formula & space group & case & functional & remark & surface energy [J/m²] \\
\hline
wurtzite aluminum monophosphide (21-30) surface & P6$_{3}$mc, no. 186 & - & r²SCAN & - & 0.95 \\
Cs$_{4}$Zr$_{5}$O$_{12}$ (0001) surface & P-3m1, no. 164 & - & r2SCAN+rVV10 & - & 0.36 \\
Hf$_{9}$SbTe$_{17}$ (0001) surface & P3m1, no. 156 & - & r²SCAN & - & 0.05 \\
TiTaC$_{2}$ (10-14) surface & R-3m, no. 166 & - & r²SCAN & - & 1.70 \\
Na$_{3}$Sr$_{2}$SbO$_{6}$ (113) surface & Fddd, no. 70 & - & r²SCAN & - & 0.81 \\
calcium aluminum silicon nitride (111) surface & Cc, no. 9 & - & r²SCAN & may be polar & 2.21 \\
BeSiAsP (22-3) surface & Cc, no. 9 & - & r²SCAN & - & 1.16 \\
La$_{32}$CTe$_{23}$ (001) surface & I-4, no. 82 & - & r2SCAN+rVV10 & - & 0.91 \\
Mn$_{3}$B (131) surface & Cmcm, no. 63 & - & r²SCAN & - & 2.29 \\
zinc hexathiohypodiphosphate (111) surface & C2/m, no. 12 & - & r²SCAN & perhaps lowered by a distortion & 0.15 \\
TaNi (010) surface & Cmcm, no. 63 & no spin & r²SCAN & - & 2.36 \\
Ti$_{4}$Ta$_{5}$W$_{4}$Al$_{3}$ (210) surface & Fm-3m, no. 225 & - & GGA-PBEsol & - & 2.66 \\
Y3Cu2Al9 & Immm & (012) surface & r²SCAN & - & 1.38 \\
LaCu$_{3}$S$_{3}$ (2-1-16) surface & R-3, no. 148 & - & r2SCAN+rVV10 & - & 0.67 \\
Sb3AsS4Br3Cl & P1 & (10-1) surface & r2SCAN+rVV10 & - & 0.19 \\
CsY$_{2}$Si$_{2}$Te$_{2}$ (10-10) surface & P-3m1, no. 164 & - & r²SCAN & - & 0.42 \\
LiHg$_{2}$InTe$_{4}$ (110) surface & I-42m, no. 121 & - & r2SCAN+rVV10 & - & 0.34 \\
Ta$_{10}$Ge$_{6}$Si (10-11) surface & P-31m, no. 162 & - & r²SCAN & - & 1.96 \\
Cs2Cu6S5 & I4/mmm & (107) surface & r²SCAN & - & 0.26 \\
Zr$_{4}$C$_{3}$Te$_{2}$ (0001) surface & P6$_{3}$/mmc, no. 194 & - & r²SCAN & - & 0.04 \\
Cd$_{15}$Zn$_{16}$AlPTe$_{31}$ (111) surface & Cm, no. 8 & - & r²SCAN & - & 0.30 \\
Co$_{2}$FeAl (111) surface & P4/mmm, no. 123 & - & r²SCAN & - & 2.53 \\
Ta$_{35}$MoN$_{18}$ (10-1) surface & Cm, no. 8 & - & r²SCAN & - & 3.11 \\
SrCeGd$_{11}$Cu$_{3}$O$_{24}$ (101) surface & P1, no. 1 & - & r²SCAN & may be polar & 1.09 \\
Ba2PbO4 & Cmce & (101) surface & r²SCAN & - & 0.79 \\
HoWO4Br & P-1 & (001) surface & r²SCAN & - & 0.38 \\
HfTi$_{2}$Mo$_{3}$C$_{6}$ (10-12) surface & P6$_{3}$22, no. 182 & - & r²SCAN & - & 3.00 \\
AlThF$_{7}$ (001) surface & P2$_{1}$2$_{1}$2$_{1}$, no. 19 & - & r²SCAN & - & 0.65 \\
YZrNi$_{2}$ (015) surface & Amm2, no. 38 & no spin & GGA-PBEsol & - & 1.62 \\
CsNaCa$_{2}$Re$_{2}$O$_{10}$ (001) surface & P4/nmm, no. 129 & - & r²SCAN & - & 0.09 \\
Sc2Ta2W3Re2 & P-3m1 & (10-13) surface & r2SCAN+rVV10 & - & 2.68 \\
SrLuGa$_{3}$S$_{7}$ (2-1-12) surface & P31c, no. 159 & - & r2SCAN+rVV10 & perhaps lowered by a distortion & 0.59 \\